Simulation summary

With PBE, we obtain for YRu$_{3}$Al$_{2}$ (space group P6/mmm) (remark: doubtful: the average over energy may be far from the value at the Fermi level itself, and can even change the other way) a density of states within about 0.4 eV of the Fermi level of 1.104 states/eV per atom. With PBEsol, we obtain for InAlO$_{3}$ (space group R3c) (remark: doubtful) a hole mass (harmonic mean over directions) of 2.705 m_e. Calculations on a (11$\bar{2}$0)-oriented TiSnSe surface (space group P3m1) (film thickness 8.4 Å) with PBEsol yield a mean distance to the nearest neighbour of 2.564 Å, a distance between the film's outermost nuclei of 7.890 Å and a shortest distance between two atoms of 2.407 Å. With PBE, we obtain for the point defect Vac$_{\mathrm{Ga}}^{0}$ in ordered Zr$_{2}$Ga$_{0.5}$Al$_{0.5}$C (space group P$\bar{6}$m2) (32-atom supercell) a mean outward shift of the defect site's first shell of neighbours of -0.003 Å and a largest shift of a host atom of 0.108 Å. Calculations on a neutral Ta-on-Nb antisite in TaNbO5 (space group Pmc21) (28-atom cell) with HSE06@PBE yield a theoretical widest gap near the Fermi level of 4.664 eV and a theoretical gap between filled and empty levels of 4.664 eV. Calculations on a (11$\bar{2}$0)-oriented TaP surface (space group P$\bar{6}$m2) (film thickness 8.3 Å) with PBEsol (remark: doubtful) yield a density of states within about 0.2 eV of the Fermi level of 0.476 states/eV per atom. With LAK, we obtain for the point defect S$_{\mathrm{Se}}^{0}$ in HfReS$_{2}$Se$_{2}$ (space group P$\bar{6}$m2) (24-atom supercell) a density of states within about 0.4 eV of the Fermi level of 0.330 states/eV per atom. With PBE+D3(BJ), we obtain for ZrSnTe$_{4}$ (space group P2/m) a density of states within about 0.2 eV of the Fermi level of 0.459 states/eV per atom. With PBEsol, we obtain for the point defect Ta$_{\mathrm{Nb}}$ (next to 4 C and 1 N) in Nb$_{2}$Cr$_{2}$CN (space group P4mm) (1/8 substitution) a density of states within about 0.4 eV of the Fermi level of 0.444 states/eV per atom. Calculations on Tl$_{2}$SrPbI$_{6}$ (space group C2/m) with PBE (remark: doubtful: it includes the strain energy of another functional's geometry) yield an energy of mixing from TlPbI3 and TlSrI3 in the Cmcm structure of 1.176 meV/atom. Calculations on a (010)-oriented FeAsCl surface (space group Pmn2$_{1}$) (film thickness 17.2 Å) with PBE (remark: doubtful) yield an electron affinity of 4.64 eV. With LDA, we obtain for the point defect P$_{\mathrm{S}}$ (next to 2 Zr) in CaZrS$_{3}$ (space group Pnma) (1/24 substitution) (remark: doubtful: the moment doesn't fit the electron count, so bands are partly filled on this k-mesh) a net spin moment of the cell of 0.778 μB and a largest spin moment on one atom of 0.411 μB. Calculations on BaPbZrSnO$_{6}$ (space group Pmm2) with HSE06@PBE yield a theoretical band gap of 4.67 eV. With SCAN, we obtain for LuSc2N3 (space group P-3m1) a density of states within about 0.4 eV of the Fermi level of 0.020 states/eV per atom. With LDA, we obtain for a (10$\bar{1}$0)-oriented Ti$_{3}$CN$_{2}$ surface (space group P$\bar{3}$m1) (film thickness 5.2 Å) a work function of 4.07 eV. With PBE+D3(BJ), we obtain for the point defect Sb$_{\mathrm{Te}}^{0}$ (site 4 of 6) in BiSb$_{3}$Te$_{6}$ (space group P1) (30-atom cell, chemical potentials of the pure elements) a formation energy of 0.52 eV.